Calculated properties

crystal; symmetry; system; functional; result
MnRhAsO; P4/nmm, no. 129; neutral nitrogen interstitial defect (N_{i}), 32-atom cell; LDA; "electronic DOS in a window of about ±0.4 eV centered on the Fermi energy 0.341 states/eV per atom; spin polarization around the Fermi energy 6.13 %; total magnetization of the cell 2.614 μ_B; maximum atom-resolved spin moment 4.183 μ_B"
BaMg2AuZn; I4mm, no. 107; neutral barium on the magnesium site (Ba_{Mg}), 25-atom cell; r²SCAN; electronic DOS in a window of about ±0.4 eV centered on the Fermi energy 0.622 states/eV per atom
Mo3VSe7Te; Cm; -; r²SCAN+D3(BJ); electronic DOS in a window of about ±0.4 eV centered on the Fermi energy 0.411 states/eV per atom
KBa3Nb4O12; P4/mmm, no. 123; -; HSE; electronic DOS in a window of about ±0.4 eV centered on the Fermi energy 0.199 states/eV per atom
Ca2BiO4; Fd-3m, no. 227; neutral bismuth vacancy (V_{Bi}), 56-atom cell; r²SCAN; electronic DOS in a window of about ±0.4 eV centered on the Fermi energy 0.229 states/eV per atom
Y2PtNi3Si4; P-4m2, no. 115; neutral platinum on the silicon site (Pt_{Si}) (site 1 of 3), 30-atom cell; HSE; electronic DOS in a window of about ±0.4 eV centered on the Fermi energy 0.423 states/eV per atom
SrMgPd2Ga; I-4m2; -; GGA-PBEsol; electronic DOS in a window of about ±0.4 eV centered on the Fermi energy 0.450 states/eV per atom
Co2NiCuAl4; P4mm, no. 99; iridium substitutional on cobalt (Ir_{Co}) (site 2 of 2), 1 in 8; AM05; "electronic DOS in a window of about ±0.4 eV centered on the Fermi energy 0.394 states/eV per atom; spin polarization around the Fermi energy 0.52 %; total magnetization of the cell 0.107 μ_B; maximum atom-resolved spin moment 0.039 μ_B"
HfTiSi4; Pmma; neutral Si vacancy (site 1 of 4), 48-atom cell; GGA-PBEsol; electronic DOS in a window of about ±0.4 eV centered on the Fermi energy 0.260 states/eV per atom
ordered Ta0.5Nb2.5Ir; P-4m2, no. 115; -; GGA-PBEsol; electronic DOS in a window of about ±0.4 eV centered on the Fermi energy 0.731 states/eV per atom
Sc2Ti2Sn2O; I4/mmm, no. 139; nitrogen substitutional on oxygen (N_{O}), 1 in 5; vdW-DF-C09; electronic DOS in a window of about ±0.4 eV centered on the Fermi energy 0.839 states/eV per atom
YPtAu2; I-4m2, no. 119; -; HSE; electronic DOS in a window of about ±0.4 eV centered on the Fermi energy 0.260 states/eV per atom